Relaxed structures from a DFT study of these cases:
- C on O's site with added H near the interface of amorphous HfO2 on amorphous InGa3Zn2O8
- C on O's site near the interface of amorphous HfO2 on amorphous InGa3Zn2O8

They can include metastable forms and reference structures, such as a clean host or a free molecule. Learned potentials proposed many of the starting structures, and made any amorphous part.

A periodic cell (CGa30Hf40In10O159Zn20, charge +3, net moment 1 μB), relaxed in r2SCAN:
260
Lattice="11 0 0 0 11 0 0 0 25.96" pbc="T T T"
Ga 0.905 4.846 0.221
O 0.633 1.286 0.383
Ga 1.863 9.304 0.562
O 4.558 5.712 0.692
O 0.695 7.9 0.725
O 4.344 10.961 0.669
O 10.278 5.797 0.931
O 3.522 8.436 0.923
Zn 4.797 1.878 0.993
In 9.759 2.409 1.119
O 7.678 9.935 1.34
Zn 7.293 0.835 1.742
O 1.863 5.483 1.713
O 7.235 5.857 1.665
Zn 7.13 7.945 1.823
In 9.78 9.824 1.867
O 1.021 10.298 1.909
Ga 1.42 1.261 2.128
O 6.245 2.59 2.142
Zn 5.782 4.552 2.083
Ga 4.549 9.748 2.12
O 3.176 1.998 2.159
Ga 0.522 6.756 2.277
O 9.132 7.781 2.303
O 0.615 3.01 2.385
O 9.339 0.838 2.497
Ga 8.92 5.546 2.524
In 3.49 6.75 2.486
O 8.892 3.678 2.555
Zn 2.674 3.811 2.701
O 5.281 8.041 2.865
O 5.795 0.026 3.015
O 1.709 7.838 3.179
O 4.299 4.879 3.355
O 3.347 10.144 3.454
Zn 7.58 2.802 3.65
O 10.598 5.76 3.556
Zn 4.088 0.988 3.681
Ga 1.504 9.651 3.715
Ga 0.219 4.043 3.901
O 1.19 0.721 4.026
O 10.345 9.621 4.024
O 8.148 6.043 4.243
In 10.112 0.782 4.522
In 9.126 7.897 4.477
Ga 6.782 10.601 4.487
O 1.954 4.275 4.563
Ga 5.538 7.822 4.717
O 7.169 8.838 4.677
O 8.044 0.945 4.941
O 3.526 6.877 4.852
O 10.267 2.932 5.02
O 6.639 3.515 5.117
Ga 3.547 5.017 5.15
O 3.734 1.907 5.266
Ga 7.25 5.153 5.542
O 1.688 9.387 5.6
O 5.921 6.387 5.765
O 5.938 0.154 6.03
In 1.967 1.114 5.982
Ga 2.83 8.066 6.049
Zn 5.122 2.813 6.168
O 4.639 8.645 6.362
O 9.794 7.856 6.452
O 10.856 0.304 6.576
Zn 0.03 9.313 6.638
Ga 7.516 1.043 6.77
Ga 10.527 3.31 6.792
O 4.144 4.47 6.838
O 1.185 2.628 7.227
O 10.562 5.088 7.207
Ga 4.809 10.312 7.166
O 7.985 5.151 7.259
Zn 5.648 7.178 7.463
O 3.115 10.996 7.461
O 6.361 2.234 7.599
O 9.172 2.256 7.599
Ga 9.182 6.551 7.593
O 2.114 7.474 7.656
Zn 1.078 5.872 7.839
O 8.366 10.706 7.818
Ga 9.979 0.57 8.263
O 7.422 7.567 8.29
In 7.763 3.541 8.621
Ga 4.312 4.589 8.727
O 0.405 9.824 8.695
O 5.832 10.275 8.704
Zn 1.918 2.383 8.9
Ga 7.508 9.347 8.858
Ga 2.232 10.264 8.907
O 4.601 6.604 9.033
Zn 5.556 1.375 9.205
O 3.864 2.787 9.214
O 10.255 6.881 9.174
O 2.388 5.385 9.292
Ga 2.857 7.344 9.413
O 6.097 4.565 9.532
O 3.482 9.107 9.609
O 2.071 0.686 10.04
Ga 10.729 8.638 9.993
O 9.895 0.997 10.134
O 7.177 2.055 10.127
In 6.487 6.528 10.172
O 8.946 9.289 10.152
O 8.93 4.14 10.413
O 0.949 2.981 10.524
Ga 9.669 5.837 10.62
O 6.414 8.64 10.649
O 1.367 7.779 10.651
Ga 4.875 9.727 10.745
Ga 1.72 4.598 10.8
O 4.997 0.551 10.905
Ga 8.246 0.878 11.035
Zn 0.543 0.462 11.158
In 3.475 1.906 11.197
O 8.291 6.813 11.257
Zn 7.129 3.543 11.47
O 3.372 4.035 11.62
O 0.159 5.267 11.607
Ga 8.01 8.734 11.73
In 10.204 3.018 11.847
O 0.089 9.663 11.884
O 7.869 10.614 12.307
O 5.863 5.98 12.378
O 4.397 9.041 12.427
O 8.203 2.104 12.537
Ga 1.13 8.149 12.501
C 6.503 4.94 12.745
O 2.926 0.92 12.919
O 0.073 1.377 12.878
O 2.19 6.328 13.037
Ga 2.968 4.601 13.281
O 10.6 7.401 13.293
Zn 5.712 7.91 13.293
Zn 10.237 10.541 13.419
O 7.576 8.26 13.456
O 1.446 3.644 13.637
O 9.688 4.164 13.59
Zn 3.455 10.145 13.632
Hf 0.195 5.527 13.739
O 6.783 4.8 14.012
Hf 7.448 0.878 14.106
O 2.007 8.7 14.114
Hf 1.685 1.622 14.293
O 4.07 5.223 14.584
Zn 8.923 7.61 14.559
O 5.85 2.1 14.855
Hf 3.049 7.107 14.89
O 8.931 10.793 14.871
O 0.487 10.979 15.012
O 4.905 7.901 15.065
O 6.068 10.587 15.142
O 8.547 2.242 15.33
Hf 8.621 4.243 15.336
O 9.747 5.986 15.278
O 3.359 2.528 15.413
O 1.415 5.821 15.425
O 2.982 10.86 15.443
Hf 5.202 3.879 15.52
O 0.704 2.315 16.04
Hf 4.677 0.764 16.227
Hf 10.033 1.093 16.169
O 7.845 7.767 16.327
Hf 1.311 9.597 16.335
Hf 6.155 8.952 16.394
O 6.914 4.68 16.494
O 2.617 7.952 16.654
O 10.799 8.015 16.678
Hf 0.089 5.982 16.918
O 9.874 4.264 16.992
Hf 2.268 2.991 17.215
O 4.373 3.937 17.305
O 10.386 10.448 17.362
O 4.785 9.98 17.504
O 6.063 1.38 17.641
O 5.421 7.482 17.766
Hf 9.13 8.663 17.778
O 3.562 1.598 17.905
O 1.594 4.74 17.931
O 7.503 9.887 17.889
O 9.563 1.761 18.017
Hf 6.774 6.07 17.989
O 2.115 10.153 18.007
Hf 3.531 8.303 18.481
O 1.185 2.031 18.693
O 8.355 6.977 18.788
Hf 5.298 2.897 18.897
Hf 10.408 3.493 18.914
O 10.739 5.912 18.923
O 1.625 7.772 19.198
Hf 10.148 0.282 19.35
O 5.991 4.904 19.307
Hf 6.581 0.177 19.36
Hf 2.762 0.535 19.471
O 3.686 6.426 19.517
O 10.101 9.029 19.503
O 8.82 4.376 19.817
O 7.011 2.237 19.859
Hf 1.7 5.802 19.876
O 4.766 1.041 20.05
O 3.502 9.588 20.098
O 0.885 10.909 20.33
O 8.401 10.958 20.284
O 4.174 3.48 20.446
O 10.004 2.044 20.5
O 0.684 4.04 20.466
Hf 9.457 6.253 20.495
Hf 0.867 8.882 20.717
O 6.248 9.781 20.925
Hf 4.642 5.372 21.139
O 2.479 1.675 21.212
O 0.297 6.864 21.303
Hf 7.795 3.339 21.389
O 8.263 7.612 21.405
Hf 0.651 2.297 21.611
O 2.609 5.672 21.699
O 6.585 4.918 21.838
O 5.322 7.2 21.926
Hf 4.478 9.114 21.907
Hf 8.17 9.596 21.877
O 10.316 9.531 22.019
Hf 4.299 2.088 22.108
O 2.346 8.481 22.131
O 9.028 5.227 22.229
O 6.319 2.223 22.514
O 4.32 0.016 22.556
O 4.239 4.052 22.901
Hf 7.197 6.618 22.896
O 8.777 2.718 23.057
Hf 1.683 6.791 23.125
O 0.532 3.468 23.198
O 0.493 0.928 23.266
O 7.195 8.662 23.467
O 8.705 10.71 23.557
Hf 10.718 10.176 23.866
Hf 9.68 4.353 23.972
O 0.347 8.211 23.972
O 4.34 8.928 24.03
O 3.232 1.736 24.064
Hf 7.166 2.155 24.449
O 5.854 5.954 24.424
O 3.16 6.381 24.39
O 0.353 5.778 24.496
O 8.632 6.387 24.503
Hf 3.957 10.862 24.595
O 6.108 0.285 24.688
Hf 1.316 2.185 24.713
Hf 4.181 4.471 24.837
O 1.952 10.269 24.965
O 8.07 3.874 25.154
Hf 7.514 9.933 25.186
O 5.455 2.983 25.392
Hf 10.223 7.334 25.411
Hf 4.69 7.45 25.383
O 2.37 3.831 25.507
O 10.724 3.473 25.568
O 9.633 9.361 25.57
Zn 7.26 5.497 25.771
O 8.254 1.206 25.908
O 6.403 8.288 25.942

A periodic cell (CGa30Hf40In10O159Zn20, charge +2), relaxed in r2SCAN:
260
Lattice="11 0 0 0 11 0 0 0 25.96" pbc="T T T"
Ga 0.887 4.828 0.218
O 0.634 1.299 0.407
Ga 1.853 9.304 0.573
O 4.55 5.698 0.699
O 0.65 7.928 0.749
O 4.341 10.961 0.681
O 10.272 5.797 0.947
O 3.514 8.427 0.927
Zn 4.786 1.877 1
In 9.75 2.413 1.132
O 7.659 9.928 1.326
Zn 7.281 0.83 1.729
O 1.858 5.486 1.704
O 7.236 5.849 1.669
Zn 7.117 7.939 1.818
In 9.769 9.823 1.857
O 1.025 10.31 1.928
Ga 1.42 1.274 2.143
O 6.237 2.605 2.146
Zn 5.758 4.56 2.055
Ga 4.55 9.758 2.127
O 3.177 2.005 2.183
Ga 0.524 6.757 2.277
O 9.102 7.787 2.325
O 0.613 3.024 2.403
O 9.331 0.835 2.503
Ga 8.914 5.554 2.546
In 3.491 6.755 2.482
O 8.896 3.682 2.589
Zn 2.672 3.824 2.708
O 5.281 8.053 2.872
O 5.797 0.047 3.036
O 1.715 7.84 3.18
O 4.298 4.896 3.365
O 3.353 10.149 3.469
O 10.6 5.771 3.565
Zn 4.071 0.993 3.718
Zn 7.545 2.834 3.655
Ga 1.504 9.659 3.723
Ga 0.225 4.061 3.922
O 1.201 0.742 4.049
O 10.335 9.64 4.016
O 8.152 6.053 4.274
In 10.118 0.797 4.526
In 9.105 7.928 4.485
Ga 6.787 10.648 4.517
O 1.964 4.286 4.576
Ga 5.529 7.846 4.725
O 7.154 8.878 4.703
O 3.54 6.896 4.868
O 8.062 0.977 4.971
O 10.328 2.932 5.063
O 6.643 3.538 5.15
Ga 3.553 5.033 5.163
O 3.721 1.955 5.286
Ga 7.257 5.175 5.591
O 1.671 9.388 5.595
O 5.933 6.424 5.786
O 5.939 0.246 6.037
In 1.938 1.204 6.019
Ga 2.825 8.086 6.056
Zn 5.138 2.814 6.213
O 4.635 8.702 6.346
O 9.776 7.918 6.449
O 10.868 0.348 6.582
Zn 0.038 9.351 6.665
Ga 7.548 1.116 6.812
Ga 10.524 3.363 6.835
O 4.146 4.48 6.846
O 10.599 5.162 7.114
Ga 4.817 10.37 7.162
O 8.01 5.174 7.298
O 3.119 0.046 7.433
O 1.147 2.634 7.367
Zn 5.667 7.27 7.46
O 9.164 2.297 7.609
Ga 9.207 6.583 7.576
O 2.094 7.516 7.647
O 6.382 2.284 7.66
O 8.403 10.767 7.842
Zn 1.033 5.906 7.978
Ga 10.017 0.635 8.298
O 7.437 7.634 8.273
Ga 4.333 4.669 8.727
O 0.426 9.9 8.685
O 5.863 10.329 8.667
In 7.794 3.586 8.752
Ga 7.533 9.411 8.87
Ga 2.256 10.35 8.909
Zn 2.03 2.558 8.994
O 4.621 6.69 9.014
O 10.318 6.933 9.118
Zn 5.579 1.425 9.272
O 2.42 5.433 9.289
O 3.956 2.9 9.353
Ga 2.861 7.406 9.383
O 6.107 4.654 9.521
O 3.511 9.165 9.553
O 2.081 0.759 10.023
Ga 10.792 8.693 9.991
In 6.526 6.605 10.134
O 9.008 9.291 10.11
O 9.982 1.12 10.162
O 7.208 2.104 10.204
O 9.277 4.155 10.187
Ga 9.755 5.888 10.586
O 1.397 7.838 10.612
O 6.468 8.739 10.633
O 1.5 3.113 10.788
Ga 4.864 9.74 10.763
O 4.97 0.546 10.899
Ga 2.043 4.89 11.069
Zn 0.65 0.444 11.239
Ga 8.355 1.045 11.175
O 8.328 6.824 11.192
In 3.496 1.926 11.363
O 0.25 5.329 11.539
In 10.492 3.173 11.688
Zn 6.621 3.333 11.739
Ga 8.09 8.772 11.71
O 0.13 9.665 11.886
O 5.778 6.071 12.267
O 8.198 10.627 12.337
O 4.351 9.058 12.419
O 4.74 3.206 12.517
Ga 3.957 4.904 12.463
Ga 1.093 8.14 12.556
O 7.847 2.094 12.7
C 6.712 5.139 12.652
O 10.893 1.427 12.802
O 2.651 0.779 12.895
O 2.094 6.566 13.048
O 10.51 7.359 13.209
Zn 5.7 7.967 13.297
O 1.419 3.699 13.426
O 7.565 8.305 13.404
Zn 10.164 10.559 13.393
O 9.743 4.114 13.488
Hf 0.311 5.476 13.702
Zn 3.344 10.11 13.662
O 7.214 5.316 13.78
Hf 7.435 0.85 14.235
Hf 1.545 1.874 14.151
O 1.908 8.729 14.249
O 4.11 5.27 14.324
Zn 8.897 7.503 14.45
Hf 3.02 7.02 14.854
O 0.542 0.053 15.006
O 5.842 2.014 14.985
O 4.88 7.888 15.048
O 8.952 10.741 14.952
Hf 8.628 4.215 15.2
O 9.807 5.918 15.213
O 6.071 10.506 15.184
Hf 4.952 3.765 15.349
O 8.567 2.212 15.361
O 3.26 2.419 15.362
O 1.456 5.721 15.443
O 3.13 10.616 15.556
O 0.627 2.418 15.979
Hf 10.056 1.038 16.17
O 6.786 4.622 16.197
Hf 4.675 0.673 16.251
O 7.825 7.674 16.277
Hf 1.364 9.567 16.256
Hf 6.146 8.863 16.399
O 2.626 7.864 16.668
O 10.805 7.954 16.654
Hf 0.068 5.929 16.883
O 9.745 4.292 17.011
Hf 2.221 2.919 17.186
O 4.28 3.875 17.192
O 10.409 10.401 17.375
O 6.075 1.307 17.663
O 5.409 7.368 17.721
Hf 9.141 8.584 17.737
O 4.88 9.916 17.656
Hf 6.786 5.963 17.788
O 3.555 1.551 17.891
O 1.513 4.635 17.945
O 7.535 9.811 17.867
O 9.546 1.724 18.016
O 2.154 10.066 18.002
Hf 3.526 8.243 18.454
O 1.155 1.934 18.642
O 8.326 6.88 18.711
Hf 5.285 2.844 18.831
Hf 10.385 3.451 18.872
O 10.726 5.89 18.912
O 6.029 4.793 19.126
O 1.627 7.708 19.21
Hf 6.523 0.078 19.31
Hf 10.111 0.227 19.329
Hf 2.736 0.462 19.442
O 3.67 6.331 19.489
O 10.076 8.929 19.493
O 8.832 4.323 19.841
O 6.962 2.172 19.868
Hf 1.666 5.74 19.861
O 4.726 0.981 20.046
O 3.449 9.521 20.125
O 0.852 10.85 20.31
O 8.356 10.888 20.252
O 4.188 3.442 20.407
O 0.668 3.974 20.45
Hf 9.412 6.23 20.444
O 9.982 1.984 20.489
Hf 0.852 8.827 20.688
O 6.203 9.721 20.929
Hf 4.604 5.337 21.101
O 2.446 1.637 21.191
O 0.266 6.812 21.302
Hf 7.757 3.284 21.35
O 8.2 7.583 21.36
Hf 0.619 2.256 21.595
O 2.586 5.631 21.689
O 6.556 4.889 21.755
Hf 8.13 9.556 21.849
O 5.278 7.156 21.926
Hf 4.442 9.075 21.903
O 10.277 9.487 22.004
Hf 4.28 2.04 22.057
O 8.98 5.246 22.237
O 2.306 8.442 22.152
O 6.288 2.194 22.526
O 4.296 10.985 22.559
O 4.213 4.01 22.874
Hf 7.174 6.574 22.861
O 8.753 2.696 23.037
Hf 1.649 6.756 23.105
O 0.501 3.436 23.19
O 0.464 0.895 23.274
O 7.171 8.617 23.459
O 8.666 10.679 23.543
Hf 10.673 10.144 23.835
Hf 9.656 4.333 23.942
O 0.329 8.189 23.977
O 4.318 8.911 24.041
O 3.207 1.717 24.059
Hf 7.15 2.141 24.44
O 5.829 5.918 24.41
O 3.136 6.348 24.384
O 0.329 5.758 24.501
O 8.606 6.393 24.509
Hf 3.943 10.851 24.593
O 6.1 0.262 24.698
Hf 1.294 2.163 24.707
Hf 4.159 4.439 24.797
O 1.95 10.266 24.983
O 8.035 3.878 25.117
Hf 7.487 9.887 25.165
O 5.434 2.965 25.394
Hf 10.204 7.314 25.407
Hf 4.665 7.421 25.368
O 2.35 3.813 25.501
O 10.694 3.467 25.567
O 9.604 9.346 25.563
Zn 7.248 5.503 25.765
O 8.247 1.23 25.922
O 6.383 8.251 25.942

A periodic cell (CGa30Hf40In10O159Zn20, charge +1, net moment 1 μB), relaxed in r2SCAN:
260
Lattice="11 0 0 0 11 0 0 0 25.96" pbc="T T T"
Ga 0.895 4.833 0.191
O 0.641 1.294 0.409
Ga 1.845 9.312 0.577
O 4.544 5.705 0.702
O 0.643 7.934 0.735
O 4.331 10.966 0.676
O 10.267 5.804 0.93
O 3.508 8.436 0.919
Zn 4.779 1.881 0.998
In 9.755 2.413 1.132
O 7.662 9.934 1.322
Zn 7.278 0.836 1.72
O 1.849 5.475 1.689
O 7.226 5.854 1.668
Zn 7.106 7.947 1.824
In 9.763 9.82 1.868
O 1.018 10.304 1.946
O 6.229 2.613 2.139
Zn 5.744 4.57 2.067
Ga 4.532 9.766 2.126
Ga 1.416 1.26 2.155
O 3.169 2.003 2.187
Ga 0.518 6.753 2.259
O 9.091 7.789 2.335
O 0.595 2.998 2.416
O 9.325 0.839 2.509
Ga 8.911 5.567 2.538
In 3.481 6.755 2.475
O 8.89 3.69 2.577
Zn 2.663 3.821 2.712
O 5.258 8.064 2.875
O 5.786 0.055 3.022
O 1.715 7.838 3.148
O 4.273 4.91 3.369
O 10.602 5.771 3.549
O 3.342 10.161 3.477
Zn 4.072 1.003 3.73
Zn 7.537 2.847 3.651
Ga 1.505 9.638 3.755
Ga 0.205 4.058 3.912
O 10.313 9.643 4.028
O 1.188 0.735 4.071
O 8.167 6.055 4.266
In 10.102 0.81 4.538
In 9.081 7.938 4.507
Ga 6.772 10.657 4.508
O 1.942 4.274 4.567
Ga 5.466 7.878 4.739
O 7.125 8.887 4.698
O 3.5 6.905 4.891
O 8.04 0.993 4.97
O 10.282 2.981 5.08
O 6.604 3.573 5.116
Ga 3.509 5.051 5.178
O 3.711 1.986 5.281
Ga 7.245 5.194 5.568
O 1.634 9.295 5.611
O 5.93 6.446 5.756
O 5.899 0.251 6.012
In 1.926 1.256 6.022
Zn 5.09 2.897 6.221
Ga 2.783 8.016 6.163
O 4.598 8.7 6.362
O 9.761 7.9 6.471
O 10.844 0.352 6.57
Zn 0.013 9.344 6.68
Ga 7.489 1.119 6.807
Ga 10.488 3.425 6.853
O 4.098 4.538 6.863
Ga 4.766 10.385 7.145
O 1.102 2.66 7.34
O 8.003 5.201 7.273
O 3.051 0.022 7.391
O 10.592 5.159 7.39
Zn 5.714 7.259 7.447
O 6.364 2.341 7.611
O 9.142 2.344 7.632
Ga 9.165 6.628 7.66
O 2.058 7.438 7.751
O 8.364 10.793 7.837
Ga 9.988 0.66 8.26
O 7.448 7.673 8.284
Zn 0.974 5.888 8.398
O 5.818 10.437 8.637
In 7.73 3.642 8.721
O 0.373 9.896 8.68
Ga 4.274 4.708 8.799
O 4.596 6.713 8.916
Ga 7.468 9.453 8.894
Ga 2.208 10.351 8.893
Zn 1.903 2.668 9.003
Zn 5.519 1.55 9.229
O 3.871 2.893 9.175
O 10.22 6.955 9.259
Ga 2.897 7.424 9.474
O 6.069 4.695 9.552
O 3.496 9.212 9.556
O 2.474 5.493 9.674
O 2.011 0.787 9.973
Ga 10.721 8.743 10.032
O 9.96 1.127 10.116
O 7.183 2.144 10.174
In 6.364 6.677 10.237
O 8.957 9.406 10.168
O 8.88 4.234 10.508
O 6.424 8.868 10.543
O 1.361 7.912 10.594
Ga 4.848 9.898 10.724
O 4.902 0.712 10.848
O 1.365 3.145 10.789
Ga 9.606 5.952 10.763
Ga 8.31 0.981 11.039
Zn 0.589 0.465 11.181
In 3.381 2.024 11.239
O 8.188 6.943 11.258
Ga 2.061 4.807 11.508
O 0.091 5.255 11.585
Zn 7.242 3.56 11.72
Ga 7.96 8.866 11.731
In 10.37 3.121 11.788
O 3.782 4.02 11.789
O 0.114 9.683 11.895
O 5.175 6.625 11.956
O 7.752 10.721 12.243
O 4.373 9.31 12.395
Ga 1.119 8.073 12.478
O 8.329 2.119 12.556
Ga 5.044 4.982 12.673
O 0.043 1.4 12.824
O 2.133 6.371 12.834
O 2.803 0.957 12.933
O 10.515 7.342 13.152
Zn 5.633 8.073 13.2
O 1.47 3.789 13.338
O 7.513 8.433 13.458
Zn 10.422 10.53 13.491
C 6.784 4.419 13.646
Zn 3.33 10.211 13.638
O 9.85 4.03 13.664
Hf 0.247 5.499 13.727
O 7.543 5.488 13.861
Hf 7.494 0.843 14.109
Hf 1.618 1.998 14.129
O 1.968 8.628 14.116
O 4.208 5.218 14.433
Zn 8.748 7.363 14.355
O 5.777 1.933 14.796
Hf 3.093 6.957 14.756
O 9.042 10.775 14.81
O 0.655 0.045 15.041
O 4.905 7.895 15.007
O 6.198 10.533 15.224
Hf 8.612 4.214 15.262
O 9.819 5.972 15.258
O 8.537 2.169 15.365
O 3.32 2.434 15.382
Hf 5.183 3.768 15.405
O 1.483 5.762 15.39
O 3.214 10.528 15.544
O 0.677 2.442 15.961
Hf 10.095 1.066 16.131
Hf 4.71 0.683 16.194
Hf 1.429 9.518 16.235
O 7.828 7.665 16.303
O 6.851 4.63 16.416
Hf 6.166 8.855 16.361
O 2.707 7.831 16.599
O 10.881 7.97 16.679
Hf 0.125 5.942 16.88
O 9.829 4.289 17.025
Hf 2.299 2.944 17.173
O 4.351 3.858 17.251
O 10.376 10.414 17.337
O 6.086 1.346 17.621
O 5.413 7.386 17.728
Hf 9.168 8.589 17.701
O 4.936 9.925 17.68
O 3.569 1.513 17.86
O 1.592 4.676 17.928
Hf 6.789 5.998 17.907
O 7.571 9.821 17.85
O 9.588 1.738 17.988
O 2.164 10.042 17.976
Hf 3.551 8.24 18.424
O 1.201 1.973 18.638
O 8.363 6.911 18.748
Hf 5.293 2.846 18.843
Hf 10.421 3.456 18.861
O 10.759 5.878 18.913
Hf 6.513 0.055 19.249
O 1.643 7.702 19.178
Hf 10.096 0.222 19.3
O 6.004 4.838 19.258
Hf 2.741 0.471 19.415
O 3.695 6.358 19.497
O 10.102 8.943 19.468
O 8.85 4.331 19.837
Hf 1.702 5.741 19.849
O 6.982 2.175 19.851
O 4.734 0.983 20.024
O 3.435 9.523 20.112
O 8.345 10.885 20.229
O 0.85 10.861 20.269
O 4.166 3.431 20.412
Hf 9.45 6.231 20.446
O 9.99 1.981 20.476
O 0.698 3.975 20.451
Hf 0.878 8.839 20.646
O 6.203 9.705 20.893
Hf 4.645 5.327 21.085
O 2.455 1.604 21.193
Hf 7.776 3.274 21.333
O 0.296 6.826 21.29
O 8.226 7.582 21.371
Hf 0.632 2.247 21.576
O 2.614 5.635 21.684
O 6.584 4.872 21.804
Hf 8.129 9.559 21.826
O 5.299 7.151 21.92
Hf 4.448 9.07 21.881
Hf 4.288 2.031 22.048
O 10.285 9.498 21.976
O 2.317 8.45 22.14
O 9.02 5.251 22.238
O 6.298 2.177 22.514
O 4.315 10.974 22.551
O 4.229 3.997 22.873
Hf 7.187 6.577 22.863
O 8.761 2.689 23.028
Hf 1.664 6.762 23.081
O 0.507 3.419 23.184
O 0.471 0.888 23.264
O 7.167 8.627 23.448
O 8.665 10.678 23.526
Hf 10.668 10.141 23.81
Hf 9.667 4.32 23.93
O 3.21 1.702 24.049
O 0.329 8.19 23.956
O 4.32 8.903 24.029
Hf 7.15 2.142 24.43
O 5.83 5.923 24.417
O 3.138 6.347 24.381
O 0.337 5.757 24.484
O 8.601 6.399 24.509
Hf 3.947 10.841 24.584
O 6.102 0.263 24.701
Hf 1.301 2.15 24.702
Hf 4.167 4.443 24.786
O 1.953 10.267 24.983
O 8.038 3.879 25.102
Hf 7.491 9.884 25.155
O 5.436 2.965 25.388
Hf 10.208 7.317 25.386
Hf 4.664 7.422 25.366
O 2.357 3.806 25.484
O 9.601 9.344 25.549
O 10.703 3.464 25.565
Zn 7.252 5.497 25.766
O 8.251 1.236 25.916
O 6.38 8.259 25.941
